First-principles data

The reaction Ru(EtCp)2 → C14H17Ru* + H* (by C-H scission, on the surface's metal atoms; Ru(EtCp)2 = bis(ethylcyclopentadienyl)ruthenium) at a full inhibitor layer of aniline (bound by aniline → C6H6N* + ½ H2; 3.5 per nm²), less one molecule per cell, on W(110)-(2×1)-O (0.5 ML, threefold hollow sites) (supercell area of 1.70 nm²) was studied in r²SCAN+rVV10, where its q$_{B}$(reacting W, TS) from Bader charge analysis equals 0.67 e, its q$_{B}$(reacting C, TS) from Bader charge analysis equals -0.26 e and its q$_{B}$(reacting H, TS) from Bader charge analysis equals -0.17 e.